DFT results

Task: estimate the linear response in r2SCAN result for Ac3Rh2Au2 (space group Cmmm, #65).
Answer: electron-phonon coupling constant λ (r2SCAN) 0.63

Q: What does DFT-HSE06 give for FePS (space group P21/c)?
A: The theoretical smallest direct gap is 1.59 eV.

Task: estimate the r2SCAN+rVV10 result for Hg2BOF3 (space group Pm, #6).
Answer: average volume per atom 17.1 Å3/atom

Task: estimate the DFT-PBE result for Li2MgIrGe (space group R3m, #160).
Answer: average volume per atom 14.9 Å3/atom

Task: estimate the DFT-PBEsol result for ε-NiIn (space group P6/mmm).
Answer: bulk resistivity at room temperature 8.1 uOhm cm

Q: What does harmonic phonons (r2SCAN+U, with PBEsol+U's Born charges) give for nickel(III) fluoride (space group R-3, #148)?
A: The softest zone-centre optic mode frequency (r²SCAN+U, negative when imaginary) is 168 cm^-1, the highest zone-centre mode frequency from r²SCAN+U, neglecting LO–TO splitting is 621 cm^-1, the wavenumber of the softest cell-doubling mode from r²SCAN+U (negative when imaginary) is 100 cm^-1, the r2SCAN+U most negative phonon frequency (0 if no imaginary modes) is 0 cm^-1, the highest r2SCAN+U phonon frequency is 671 cm^-1 and the average phonon frequency (r2SCAN+U) is 336 cm^-1.

Q: What does r2SCANh give for K2Mg(TeO3)2 (space group R-3m, #166)?
A: The theoretical bandgap is 5.09 eV.

Q: What does r2SCAN, for the best-conducting or the mean polarisation give for KCaBe4As4 (space group Cmmm, #65)?
A: The energy of the lowest-lying plasmon mode for the most conducting or the mean polarization is 1.75 eV.